## Co3PdAg5Sn3 [P3m1, trigonal]
MACE-MPA-0 (machine-learned potential) results
volume: 17.0 Å³ per atom

## GeC7 [P-43m]
MACE-MPA-0 (machine-learned potential) results
energy of mixing from C and Ge in the Fd-3m structure: 742.2 meV/atom